Calculated properties

Cu4Fe2SiGeS8 (Pm, monoclinic) / SevenNet-l3i5 (machine-learned potential) / bulk modulus B_0: 77 GPa
intermetallic LaNi2Ga5 (Immm, orthorhombic) / SevenNet-l3i5 (machine-learned potential) / bulk modulus B_0: 89 GPa